First-principles data

Compound & Space group & System & Method & Remark & Result \\
\hline
orthorhombic SnGeS$_{3}$Se & Ima2, #46 & +3% biaxial strain parallel to (001), zero out-of-plane strain & r2SCAN & - & strain energy E$_{s}$ 13.06 meV/atom; average in-plane normal stress (+ tensile, − compressive) 3.025 GPa \\
rhombohedral Ta$_{3}$NbC$_{4}$ & R-3m, #166 & +3% biaxial strain parallel to (0001) & PET-MAD-S 1.6 (machine-learned potential) & - & strain energy E$_{s}$ 23.05 meV/atom; average in-plane normal stress (+ tensile, − compressive) 11.56 GPa \\
monoclinic Bi$_{2}$Sb$_{2}$Se$_{3}$Te$_{3}$ & Pm, #6 & shear strain of +4.5% between the [100] and [010] directions & PBE+D3(BJ) & - & strain energy E$_{s}$ 5.614 meV/atom; τ$_{shear}$ 1.338 GPa \\
rutile-type nickel difluoride & - & +3% biaxial strain parallel to (001) & PBEsol & doubtful & strain energy E$_{s}$ 6.342 meV/atom; average in-plane normal stress (+ tensile, − compressive) 3.332 GPa \\
orthorhombic SrZrGaSb & Amm2, #38 & -1% axial strain in the [100] direction & PBE & doubtful & strain energy E$_{s}$ 0.359 meV/atom \\
trigonal gadolinium oxyselenide (Gd$_{2}$O$_{2}$Se) & P-3m1, #164 & +1.5% axial strain in the [0001] direction & SevenNet-l3i5+D3(BJ) (machine-learned potential) & - & strain energy E$_{s}$ 1.621 meV/atom; uniaxial stress σ (positive in tension) 1.951 GPa \\
Cu2CoSnSe4 & C2 & +1% biaxial strain in the (001) plane & SevenNet-0 (machine-learned potential) & - & strain energy E$_{s}$ 1.060 meV/atom; average in-plane normal stress (+ tensile, − compressive) 0.734 GPa \\
beta-quartz silicon dioxide & - & shear strain of +3.6% between the [0001] and [11-20] directions & vdW-DF2 & - & strain energy E$_{s}$ 0.438 meV/atom; τ$_{shear}$ 0.643 GPa \\
titania(B) & - & +1.5% biaxial strain parallel to (100) & GFN1-xTB (tight binding) & - & strain energy E$_{s}$ 3.552 meV/atom; average in-plane normal stress (+ tensile, − compressive) 3.500 GPa \\
orthorhombic LiSi$_{2}$N$_{3}$ & Cmc2$_{1}$, #36 & shear strain of +1.12% between the [100] and [001] directions & PBE+D3(BJ) & - & strain energy E$_{s}$ 0.397 meV/atom; τ$_{shear}$ 1.180 GPa \\
orthorhombic CuInPI & I2$_{1}$2$_{1}$2$_{1}$, #24 & shear strain of +1.5% between the [010] and [001] directions & PBE & - & strain energy E$_{s}$ 0.281 meV/atom; τ$_{shear}$ 0.213 GPa \\
tetragonal In$_{2}$PAs & P-4m2, #115 & +1% biaxial strain parallel to (001) & GFN1-xTB (tight binding) & - & strain energy E$_{s}$ 0.974 meV/atom; average in-plane normal stress (+ tensile, − compressive) 0.583 GPa \\